DFT results

When a rhenium interstitial defect in diamond cubic silicon (space group No. 227) (charge 0, spin 1/2, about D2 symmetry, nucleus: Si with 4 Si at 2.35 to 2.36 Å, 4.5 Å from the atom with the most spin, mean of 4 alike, the lower in axial coupling's size of 2 such) is calculated with HSE06 (remark: the isotropic part lacks core polarization), the ²⁹Si A-tensor principal component of least magnitude is -11.1 MHz, the middle principal silicon-29 HFC value by magnitude is -11.8 MHz and the largest-magnitude principal component of A(²⁹Si) is -12.9 MHz.
We ran HSE06 on the titanium–silicon complex (Ti_Si–Si_C) in 4H-silicon carbide (4H polytype, charge +3, spin 1/2, on the quasi-cubic site of C and the quasi-cubic site of Si, about Cs symmetry, nucleus: Si with 4 C at 1.88 to 1.91 Å, 5.08 Å from the atom with the most spin, mean of 2 alike) (remark: the ground state is unsure; the isotropic part lacks core polarization) and found that its ²⁹Si A-tensor principal component of least magnitude is -10.4 MHz, its middle principal silicon-29 HFC value by magnitude is -10.8 MHz and its largest-magnitude principal component of A(²⁹Si) is -17.7 MHz.